## In3GaO6 [No. 146], Ge_In (site 3 of 3), site fraction 1/12
DFT (PBE) results
substitution energy: 0.62 eV

## MgY2 [No. 155], La_Y (next to 4 Mg and 8 Y), site fraction 1/16
DFT (PBEsol) results
substitution energy: 0.01 eV

## beta-InSe [No. 194], Pb_In, site fraction 1/16
DFT (LDA) results
remark: doubtful: it includes the strain energy of another functional's geometry
substitution energy: 1.22 eV

## In3P2Sb [No. 156], As_P (site 1 of 2), site fraction 1/8
PBE+D4 results
remark: doubtful: it includes the strain energy of another functional's geometry
substitution energy: -0.02 eV